Calculated properties

Crystal	Symmetry	System	Theory	Remark	Result
amorphous HfO2 on amorphous InGa3Zn2O8	-	O atom (bonded to 1 H at 1.00 Å and 3 Ga at 1.97 to 2.20 Å; bonded to the added H; 3.2 Å into the amorphous InGa3Zn2O8 from the interface) at Ti on Ga's site with added H (charge +2; 2.7 Å into the amorphous InGa3Zn2O8 from the interface) in a stack	r²SCAN ΔSCF on HSE06 geometries	atoms' shifts narrowly missed their lab check; one small model of the interface; includes a wider rearrangement of the stack	core-level O 1s binding-energy shift (relative to the mean line inside the amorphous InGa3Zn2O8 without the defect) 1.00 eV
platinum dialuminide	Fm-3m	CaF2 prototype, tensile axis ∥ [111], constant hydrostatic P = 4 GPa, other σij relaxed, σ = ε = 0 under pressure alone	r²SCAN	past the first instability in r2SCAN	transverse strain (along [1-10], at 15% tensile strain) -5.4 %; transverse strain (along [1-10], at 17.5% tensile strain) -6.2 %; transverse strain (along [1-10], at 20% tensile strain) -7.0 %; transverse strain (along [1-10], at 22.5% tensile strain) -7.6 %; transverse strain (along [1-10], at 25% tensile strain) -8.1 %; transverse strain (along [1-10], at 27.5% tensile strain) -8.6 %